Computed values

gaseous Ta(OH)3, name: trihydroxotantalum by ωB97X-D3(BJ) => zero-point energy E$_{ZP}$ 1.012 eV, ω$_{min}$ (harmonic) 134 cm^-1, highest vibrational frequency in the harmonic approximation 4024 cm^-1
a-InGaZnO (In:Ga:Zn = 1:1:4), O atom (bonded to 1 Ga and 3 Zn; 2.67 Å from the defect) at interstitial H (charge -1; as H on metal; nearest metals Zn at 1.7 Å, Zn at 1.8 Å, Zn at 2.2 Å, Zn at 2.7 Å and Zn at 2.9 Å) by LAK on r2SCAN geometries (remark: such values missed their lab check; a learned potential made the glass; usually not the lowest form at this charge) => NQCC C_Q for ¹⁷O -1.54 MHz